crystal & symmetry & functional & result \\
\hline
SrHgCu2As2 & P-3m1 & r²SCAN & DOS within ~0.2 eV of E$_F$ 0.261 states/eV per atom \\
tetragonal V$_4$FeNi & P4/mmm & LDA & DOS within ~0.2 eV of E$_F$ 1.583 states/eV per atom; maximum spin magnetic moment on a single atom 0.000 μB \\
ZrAuZn4 & P6/mmm & LDA & DOS within ~0.2 eV of E$_F$ 0.403 states/eV per atom \\
Ca2Ir2GaSi & P4mm & r²SCAN & DOS within ~0.2 eV of E$_F$ 0.426 states/eV per atom; direction-averaged ω$_p$ 3.039 eV; intraband plasma frequency ω$_p$ (E ∥ ab) 3.243 eV; c-axis Drude plasma frequency 2.584 eV; (ρλ)_avg over directions 22.00 10⁻¹⁶ Ω m²; basal-plane ρλ 19.77 10⁻¹⁶ Ω m² \\